Calculated properties

CuMo6Te8 (P-1) by r2SCAN → volume 24.7 A^3/atom
KBa3Cu8S8 (Pm, no. 6) by r2SCAN → volume 19.0 A^3/atom
CdSiP2 (cadmium silicon phosphide) (Pna2_1, no. 33) by r2SCAN → volume 21.3 A^3/atom
CaZrSiS2 (P4/nmm) by r2SCAN → volume 19.5 A^3/atom
Pd5Pb (R-3m, no. 166) by r2SCAN → volume 16.2 A^3/atom
Ni3ZnGa3Sn (R-3m, no. 166) by r2SCAN → volume 14.9 A^3/atom
Ru2GaAlGe (I41/amd) by r2SCAN-L → volume 14.0 A^3/atom
SrSc3Os2Ge (P4/nmm, no. 129) by r2SCAN → volume 21.0 A^3/atom
Sc2B2Bi (P-6m2, no. 187) by r2SCAN → volume 15.6 A^3/atom
Zn15Ge (P-6m2, no. 187) by r2SCAN+rVV10 → volume 14.6 A^3/atom
Si8O17 (Pmm2, no. 25) by r2SCAN → volume 22.5 A^3/atom
SrCa2SnTe4 (Cm, no. 8) by r2SCAN → volume 34.2 A^3/atom